r2SCAN meta-GGA run on SrNiInSn3 intermetallic (space group Cmcm) finished: enthalpy of formation = -0.3 eV/atom